Computed values

Within DFT (r2SCAN), antifluorite Li₂O is found to have an average partial charge on lithium by Bader partitioning of 0.87 e and an average partial charge on oxygen by Bader partitioning of -1.73 e.
C₁₉H₁₄FeNO₃Re [P1̄] was studied in r²SCAN+rVV10, where its distance to the convex hull equals 256 meV per atom, its cohesion energy equals 5.36 eV atom⁻¹, its mass density equals 2.27 g cm⁻³ and its DFT+SOC formation energy equals -0.085 eV atom⁻¹.
Within r²SCAN+rVV10 shifted to the HSE06 gap, MgH₄S₂I₂ [Cmm2] is found to have a refractive index along the a axis at 589 nm of 1.93, a nb(589 nm) of 2.03 and a refractive index along the c axis at 589 nm of 1.99.
Within DFT (r2SCAN), AlS [Pnnm] is found to have a cell volume per atom of 23 Å3/atom.
MnAu₂ [I4/mmm] was studied in DFT (r2SCAN), where its imaginary part of the dielectric constant due to interband transitions at 0.5 eV equals 21, its imaginary part of the dielectric constant due to interband transitions at 0.75 eV equals 22, its imaginary part of the dielectric constant due to interband transitions at 1 eV equals 9.4, its imaginary part of the dielectric constant due to interband transitions at 1.25 eV equals 6.9, its imaginary part of the dielectric constant due to interband transitions at 1.5 eV equals 8.9 and its imaginary part of the dielectric constant due to interband transitions at 2 eV equals 8.4.
ZrNbFe₄ [P3̄m1] was studied in DFT (r2SCAN), where its magnetization M equals 1.4 μ_B/atom.
Within DFT (r2SCAN), Zr₂VNi₄As₄ [Pm] (remark: metallic, and in good metals electrons carry most of the heat) is found to have a Pugh's ductility index (B/G) of 1.95, a longitudinal acoustic velocity of 5.55 km/s, a transverse speed of sound of 3.06 km/s, a vm of 3.41 km/s, a Debye temperature θD of 409 K and a κ_min of 1.1 W/(m K).
Within r²SCAN+rVV10, C₃H₆N₈Na₂O₄ [P1̄] is found to have a band-gap shift per unit pressure of -55.6 meV/GPa, a calculated volume deformation potential of the band gap aV of 1.11 eV, a calculated change in the smallest direct energy gap per unit volumetric strain of 1.08 eV and a bulk modulus B of 20.0 GPa.